Simulation summary

1. wolframite-type GaNbO4, (0 0 1)-oriented surface, 12.4 Å slab: r2SCAN+D3(BJ)-ATM ionization energy 7.15 eV
2. SrPtPoO6 [P312], (11-20) surface, 10.8 Å film: rMS-RPBEl ionization energy 5.71 eV
3. SrAuP [P63/mmc], (11-20) surface, 6.5 Å film: r2SCAN meta-GGA ionization energy 3.92 eV
4. La2LiO6Ta [No. 148], (11-20)-oriented surface, 5.7 Å slab: HISS+SOC ionization energy 7.25 eV
5. Cs2TlVSe4 [I-42m], (100) surface, 12.7 Å film: DFT (PBEsol) ionization energy 5.27 eV
6. Te3Y2 [No. 70], (0 0 1)-oriented surface, 12.9 Å slab: r2SCAN meta-GGA ionization energy 5.23 eV
7. Li2CaAg2P2 [R-3m], (10-11) surface, 10.9 Å film: r2SCAN meta-GGA ionization energy 3.63 eV
8. MgCdSeTe [R3m], (11-20) surface, 11.0 Å film: r2SCAN meta-GGA ionization energy 5.74 eV
9. La5P4As [Immm], (100) surface, 8.5 Å film: N12 ionization energy 3.12 eV
10. KScSe2 [R3m], (11-20) surface, 17.7 Å film: optB88-vdW ionization energy 4.51 eV
11. ordered Cd0.5Hg0.5S0.25Te0.75 [No. 8], (0 1 0)-oriented surface, 6.7 Å slab: r2SCAN meta-GGA ionization energy 5.44 eV
12. GaNSr [No. 129], (1 0 0)-oriented surface, 5.7 Å slab: WC ionization energy 3.55 eV
13. HfSe [No. 109], (1 0 0)-oriented surface, 10.6 Å slab: TASK ionization energy 3.82 eV
14. CuO4Y2 [No. 64], (1 1 0)-oriented surface, 9.8 Å slab: r2SCAN meta-GGA ionization energy 4.94 eV
15. Ga3N2P [Cmc21], (010) surface, 8.8 Å film: r2SCAN meta-GGA ionization energy 5.61 eV
16. BaF4Mg [No. 36], (0 1 0)-oriented surface, 14.6 Å slab: HSE12 ionization energy 9.86 eV
17. FrCuAs [C2/m], (010) surface, 4.1 Å film: HSE06 hybrid DFT ionization energy 3.07 eV
18. CuGa2AsTe2, (100) film, about 10 Å thick (on the ordered crystal's own axes), with Bi for the outermost As: HSE06 hybrid DFT ionization energy 4.22 eV
19. BrHSTl2 [No. 11], (1 0 0)-oriented surface, 18.0 Å slab: N12 ionization energy 4.68 eV
20. HfMo2O8 [No. 164], two-dimensional crystal, 2-layer: MS0 ionization energy 9.11 eV
21. KRhSe2 [No. 164], (10-10)-oriented surface, 6.6 Å slab: HSE06 hybrid DFT ionization energy 4.96 eV
22. Ag2Ba2CaS4 [No. 12], (0 1 0)-oriented surface, 4.0 Å slab: DFT (PBEsol) ionization energy 3.81 eV
23. Ag2HgSe4Si [No. 121], (1 0 0)-oriented surface, 5.8 Å slab: HSE06 hybrid DFT ionization energy 6.19 eV
24. PbS5Sn4 [No. 79], (1 0 0)-oriented surface, 13.7 Å slab: DFT-LDA ionization energy 4.56 eV